DFT results

1. Ba2 S3 Th1 (P$\bar{3}$m1, No. 164), wavelength: 633, thickness: 200: PBEsol CIELAB a* -8, CIE b* 3, chroma 9, total solar absorptance of a smooth, flat surface 60 %, daylight transmittance at a film thickness of 200 nm 2 %, energy width of the hyperbolic regime 0.14 eV
2. LaRhN (P42/mmc): r2SCAN mean atomic volume 18.0 Å3/atom
3. Ho1 N3 O9 (P2$_1$/c, No. 14): r2SCAN+D4 minimum optical phonon frequency at q = 0 34 cm⁻¹, max. Gamma-point phonon frequency (incl. LO/TO splitting) 1601 cm⁻¹, minimum principal static dielectric constant ε$_s$,min 4.39
4. O6 Po1 Se2 (P$\bar{3}$, No. 147): r2SCAN+rVV10 enthalpy of formation -0.89 eV per atom
5. Ca2 Cd1 P2 (Cmc2$_1$, No. 36): r2SCAN enthalpy of formation -1.09 eV per atom
6. H4 Th1 Y1 (P4/mmm, No. 123): r2SCAN enthalpy of formation -0.69 eV per atom
7. Br5 La1 Sr1 (P2$_1$/c, No. 14): r2SCAN mean atomic volume 32.0 Å3/atom
8. ZnPd(CN)4 (P42/mcm): r2SCAN ε$_{inf}$ 2.59, minimum optical phonon frequency at q = 0 43 cm⁻¹, max. Gamma-point phonon frequency (incl. LO/TO splitting) 2287 cm⁻¹
9. Ca2 N1 Na1 (P6$_3$/mmc, No. 194): PBEsol smallest principal value of the phonon-limited resistivity tensor at 300 K 6.06 micro-ohm cm, ratio of the largest to the smallest principal resistivity 25.51, Ziman resistivity ρ$_e$-ph at T = 77 K 1.32 micro-ohm cm, phonon-limited temperature coefficient of resistivity α (300 K) 0.377 % per K, τ$_{Drude}$(300 K) 42.9 fs, plasma frequency (PBEsol) 3.58 eV
10. Cl2 Nb1 S2 (C2/m, No. 12), temperature: 300, bands: hse06, carriers: electrons, doping: 19: perturbation theory (r2SCAN) high-frequency dielectric constant used as input to AMSET 5.1
11. KHfF5 (Pnma): r2SCAN magnetic moment per atom 0.00 μB/atom
12. Al1 Br1 Se1 (Pca2$_1$, No. 29): r2SCAN+rVV10 enthalpy of formation -1.12 eV per atom
13. Bi2 Li3 Pb1 Y3 (P$\bar{6}$m2, No. 187): r2SCAN enthalpy of formation -0.73 eV per atom
14. Ba2 Li7 Zn1 (I4/mmm, No. 139): r2SCAN computed electronic band gap 0.00 eV
15. Mg3 Pd3 Sb2 Sn1 (I$\bar{4}$m2, No. 119): r2SCAN mean atomic volume 20.8 Å3/atom
16. Al1 Pm1 Si1 (I4$_1$md, No. 109): PBEsol, fully quasi-harmonic direction-averaged CLTE (PBEsol, full QHA, T = 300 K) 10.1 10⁻⁶/K